Simulation summary

NbMo11Al4 in Amm2 by rev-vdW-DF2 -> D(E) averaged from about 0.4 eV below to about 0.4 eV above E_F 0.430 states/eV per atom
CaMgSbI in R-3m, #166, two-dimensional (2D) nanosheet, 1 layer by MACE-MPA-0+D3(BJ) (machine-learned potential) -> energy of cleavage 0.2 J m⁻²
Na3LiN12 in C2/m by DFT (PBEsol) -> CBM effective mass 1.12 m₀
brownmillerite Sr2MnGaO5, neutral interstitial gallium, 36-atom cell, from the pure elements by DFT (PBEsol) -> E_f 2.4 eV
Ba6Ni5O15 in R32, #155, substitutional calcium on the barium site (8-fold site), 1 in 6 by PBEsol+U -> net spin magnetic moment per cell 2 μB, highest spin magnetic moment among all atomic sites 1.679 μB
Pb3Bi2S6 in P-1, #2, neutral sulfur monovacancy (site 7 of 7), 44-atom cell, from the pure elements by AM05 (remark: doubtful: it includes the strain energy of another functional's geometry) -> E_f 1.8 eV
Mg2AuIn in P4/mmm, Ca substituting for Mg, 1 in 16 by HSE06 hybrid DFT -> energy of substitution -0.3 eV
gamma-Nb5Si3 by HSE06 hybrid DFT -> D(E) averaged from about 0.4 eV below to about 0.4 eV above E_F 0.503 states/eV per atom
V5Si3 in P63/mcm, #193, substitutional niobium on the vanadium site (15-fold site), 1 in 20 by r2SCAN+rVV10 (remark: doubtful: it includes the strain energy of another functional's geometry) -> energy of substitution -0.3 eV
Hf3B2Bi in P63/mmc, #194, neutral hafnium monovacancy (6-fold site), 36-atom cell by v2-sregTM -> D(E) averaged from about 0.4 eV below to about 0.4 eV above E_F 0.471 states/eV per atom
Sr2CoWO6 in I4/m, #87, (1 0 0) surface, 11.0 Å film by r2SCAN meta-GGA (remark: not the ground state) -> average nearest-neighbor distance ⟨d_NN⟩ 1.990 Å, film thickness (nucleus to nucleus) 11.00 Å, shortest interatomic distance 1.766 Å
TiMn2Al in P4/mmm, #123 by r2SCAN meta-GGA (remark: doubtful) -> D(E) averaged from about 0.4 eV below to about 0.4 eV above E_F 0.554 states/eV per atom, spin polarisation in the vicinity of the Fermi level -31.81 %, highest spin magnetic moment among all atomic sites 2.586 μB
KGaSe2 in C2/c, #15, (0 0 1) surface, 10.7 Å film by HSE06 hybrid DFT -> CBM depth below vacuum 2.5 eV
Mg3Cd3SSe5 in Cm, Hg substituting for Cd (site 2 of 3), 1 in 9 by r2SCAN meta-GGA -> unit cell dimension a 15.63 Å, unit-cell edge length b 4.246 Å, lattice constant c 10.11 Å, average nearest-neighbor distance at the 4-coordinate dopant site 2.662 Å, ΔV/V (per-atom volumes) 0.137 %
Ti3O4 in I4/mmm, #139, substitutional sulfur on the oxygen site (4-fold site), 1 in 20 by SevenNet-0 (machine-learned potential) -> energy of substitution 3.3 eV
IrRh2Ni5 in I4/mmm, #139, substitutional iron on the iridium site, 1 in 4 by r2SCAN meta-GGA -> D(E) averaged from about 0.4 eV below to about 0.4 eV above E_F 1.135 states/eV per atom, spin polarisation in the vicinity of the Fermi level -43.38 %, net spin magnetic moment per cell 27.31 μB, highest spin magnetic moment among all atomic sites 3.136 μB
Tl2HgBr4 in C2/m, #12 by HSEsol -> computed lowest direct band-gap energy E_dir 2.816 eV
Sr4Ca3Au2 in C2/m, neutral Sr vacancy (15-fold site), 27-atom cell by DFT (PBEsol) -> D(E) averaged from about 0.4 eV below to about 0.4 eV above E_F 0.929 states/eV per atom
Cu5P2 in Ibam by HSE06 hybrid DFT (remark: doubtful: it includes the strain energy of another functional's geometry) -> formation enthalpy -0.1 eV atom⁻¹
Ti4GaGeN2 in P-6m2, Zn substituting for Ga, 1 in 4 by r2SCAN meta-GGA -> D(E) averaged from about 0.4 eV below to about 0.4 eV above E_F 0.468 states/eV per atom
As2OSeS in C2/m, #12 by r2SCAN+D3(BJ) -> orientationally averaged effective hole mass (harmonic average) 0.618 m₀
SnGeSeS in Pc by LAK -> computed band gap 1.2 eV
Co2AlGe in Fm-3m, #225, neutral germanium antisite on the aluminum site, 32-atom cell by r2SCAN meta-GGA -> D(E) averaged from about 0.4 eV below to about 0.4 eV above E_F 0.284 states/eV per atom, spin polarisation in the vicinity of the Fermi level 35.07 %, net spin magnetic moment per cell 11.67 μB, highest spin magnetic moment among all atomic sites 0.856 μB
HoTlS2 in R-3m, #166 by OFR2 (remark: not the ground state) -> net magnetic moment μ 1.0 μ_B/atom